## monoclinic Cd₃MgOTe₃ in No. 6
r²SCAN results
density ρ: 5.478 g/cm3
average nearest-neighbor distance: 2.456 Å
a-axis length: 7.328 Å
lattice parameter b: 4.406 Å
cell length c: 7.419 Å
β (conventional cell): 105.8 deg